1. CSi3 (space group R3m), +2.4% biaxial strain in the (0001) plane: MACE-MPA-0 (machine-learned potential) strain-induced change in total energy 5.858 meV per atom, ⟨σ_∥⟩ (tension positive) 2.648 GPa
2. LiMnAsO4 (space group I-4), -1.6% uniaxial strain along [001]: PET-OMat-S (machine-learned potential) strain-induced change in total energy 0.209 meV per atom, σ (uniaxial, tension positive) -0.280 GPa
3. Mg2CdZnO4 (space group P4mm), +1.6% uniaxial strain along [110], other dimensions held: PW91 strain-induced change in total energy 1.938 meV per atom, σ (uniaxial, tension positive) 3.655 GPa
4. HfTiNb2C2N2 (space group P3m1), -1% uniaxial strain along [11-20]: CHGNet 0.3.0 (machine-learned potential) strain-induced change in total energy 0.702 meV per atom, σ (uniaxial, tension positive) -1.932 GPa
5. CaC2-type BaO2, +1.6% biaxial strain in the (100) plane: PBE+D3(BJ) strain-induced change in total energy 3.000 meV per atom, ⟨σ_∥⟩ (tension positive) 1.940 GPa
6. Pt2PdNiSi4 (space group Pm), -1% biaxial strain in the (010) plane: PET-OMat-S (machine-learned potential) strain-induced change in total energy 1.535 meV per atom, ⟨σ_∥⟩ (tension positive) -1.714 GPa
7. CuPt-ordered GaAlAs2 (space group R3m), +3.6% uniaxial strain along [0001], other dimensions held: GFN1-xTB (tight binding) strain-induced change in total energy 9.605 meV per atom, σ (uniaxial, tension positive) 3.598 GPa
8. W2Se3S, free-standing 2D crystal, -2% biaxial strain in its plane: Stillinger-Weber (force field) strain-induced change in total energy 12.16 meV per atom, average in-plane stress σ_2D (+ tensile, − compressive) -3.326 N/m
9. rock-salt HfN, -1% uniaxial strain along [001]: SevenNet-0 (machine-learned potential) strain-induced change in total energy 1.464 meV per atom, σ (uniaxial, tension positive) -4.113 GPa
10. GeSi5 (space group P3m1), +0.75% biaxial strain in the (0001) plane: PBEsol strain-induced change in total energy 1.458 meV per atom, ⟨σ_∥⟩ (tension positive) 1.545 GPa
11. Cu2CdSnTe2S2 (space group Fmm2), +3% biaxial strain in the (001) plane: AM05 strain-induced change in total energy 8.019 meV per atom, ⟨σ_∥⟩ (tension positive) 1.740 GPa
12. WP2 (space group C2/m), +1% biaxial strain in the (010) plane, other dimensions held: SevenNet-0 (machine-learned potential) strain-induced change in total energy 3.903 meV per atom, ⟨σ_∥⟩ (tension positive) 4.145 GPa
13. wurtzite BeTe, -3.6% biaxial strain in the (0001) plane: GFN1-xTB (tight binding) strain-induced change in total energy 39.39 meV per atom, ⟨σ_∥⟩ (tension positive) -8.605 GPa
14. W6Cr7 (space group R-3m), -0.75% biaxial strain in the (0001) plane: PBE strain-induced change in total energy 2.657 meV per atom, ⟨σ_∥⟩ (tension positive) -3.898 GPa
15. MnFe4 (space group I4/mmm), +2% biaxial strain in the (001) plane: MEAM (force field) (remark: doubtful: it relaxed to a cell whose proportions differ from the given one's by over 8%) strain-induced change in total energy 2.434 meV per atom, ⟨σ_∥⟩ (tension positive) 1.316 GPa
16. TiSiC2 (space group P3m1), -2.4% uniaxial strain along [1-100], other dimensions held: MACE-MPA-0 (machine-learned potential) strain-induced change in total energy 6.446 meV per atom, σ (uniaxial, tension positive) -7.262 GPa
17. In2Ga3P4As (space group Imm2), -1.6% biaxial strain in the (010) plane: PET-OMat-S+D3(BJ) (machine-learned potential) strain-induced change in total energy 5.200 meV per atom, ⟨σ_∥⟩ (tension positive) -2.333 GPa
18. WO3 (space group Pm-3m), +2% biaxial strain in the (001) plane, other dimensions held: PET-OMAD-S (machine-learned potential) strain-induced change in total energy 21.10 meV per atom, ⟨σ_∥⟩ (tension positive) 11.61 GPa
19. Mg3P2 (space group P-3m1), +1% biaxial strain in the (0001) plane, other dimensions held: PBEsol strain-induced change in total energy 2.017 meV per atom, ⟨σ_∥⟩ (tension positive) 1.656 GPa
20. CuGaAsCl (space group Cc), +1.5% uniaxial strain along [010]: MACE-MPA-0 (machine-learned potential) strain-induced change in total energy 0.403 meV per atom, σ (uniaxial, tension positive) 0.338 GPa
21. InGa2As3 (space group P3m1), +1.6% biaxial strain in the (10-10) plane, other dimensions held: PBEsol+D4 strain-induced change in total energy 5.904 meV per atom, ⟨σ_∥⟩ (tension positive) 2.397 GPa
22. W4SSe7 (space group P3m1), +2% biaxial strain in the (0001) plane, other dimensions held: PBE+D3(BJ) strain-induced change in total energy 10.67 meV per atom, ⟨σ_∥⟩ (tension positive) 4.484 GPa
23. Hf4Co7Ge6 (space group Im-3m), -0.75% biaxial strain in the (110) plane: PET-OMat-S (machine-learned potential) strain-induced change in total energy 1.774 meV per atom, ⟨σ_∥⟩ (tension positive) -2.705 GPa
24. Co6Pd (space group P-3m1), -0.75% biaxial strain in the (0001) plane: PET-OMat-S (machine-learned potential) strain-induced change in total energy 1.565 meV per atom, ⟨σ_∥⟩ (tension positive) -2.925 GPa
25. Ga3P2As (space group Cc), -1% biaxial strain in the (001) plane: PET-OMat-S (machine-learned potential) strain-induced change in total energy 2.344 meV per atom, ⟨σ_∥⟩ (tension positive) -1.734 GPa
26. Sr2HfTiO6 (space group P4/mmm), -1% biaxial strain in the (001) plane: PBEsol strain-induced change in total energy 3.588 meV per atom, ⟨σ_∥⟩ (tension positive) -4.323 GPa
27. B2 RbCl, +3.6% uniaxial strain along [110], other dimensions held: PBEsol strain-induced change in total energy 3.360 meV per atom, σ (uniaxial, tension positive) 1.065 GPa
28. ZrHfO4 (space group P-4m2), +3.6% uniaxial strain along [110], other dimensions held: PET-OMat-S (machine-learned potential) strain-induced change in total energy 19.35 meV per atom, σ (uniaxial, tension positive) 14.76 GPa
29. WN (space group I4/mmm), +2.4% biaxial strain in the (001) plane, other dimensions held: PET-OMAD-S (machine-learned potential) strain-induced change in total energy 32.19 meV per atom, ⟨σ_∥⟩ (tension positive) 17.50 GPa
30. Na3LiS4 (space group P3m1), -1% biaxial strain in the (0001) plane: PBEsol strain-induced change in total energy 1.338 meV per atom, ⟨σ_∥⟩ (tension positive) -0.846 GPa
31. TiO2 (space group P3_121), +1% uniaxial strain along [11-20]: r2SCAN strain-induced change in total energy 0.324 meV per atom, σ (uniaxial, tension positive) 0.523 GPa
32. Sr2TiSnO6 (space group Fm-3m), -2.4% uniaxial strain along [110]: PET-OMat-S (machine-learned potential) strain-induced change in total energy 5.433 meV per atom, σ (uniaxial, tension positive) -5.581 GPa